Simulation summary

Ge (P43212), +3% biaxial strain in the (001) plane, other dimensions held; PBEsol; energy relative to the unstrained cell 18.71 meV/atom; mean in-plane stress, positive in tension 4.554 GPa
Sr₂GeTe₂F₂ (No. 115); r²SCAN (remark: without LO-TO splitting); highest zone-center phonon frequency 270 cm⁻¹